P1 S2 Se2 Tl1 in C2 | TM | volume: 26.2 A^3/atom
Au1 Cu1 In4 in P4/mmm | DFT (LDA) | DOS near EF (about ±0.2 eV): 0.347 states/eV per atom
Ag1 Al1 S1 Te1 in I2₁2₁2₁ | DFT (PBEsol) | formation energy: -0.49 eV/atom
F6 Mo1 V1 in R3̄, +2.25% [112̄0] uniaxial strain | MACE-MPA-0 (machine-learned potential) | volume: 14.5 A^3/atom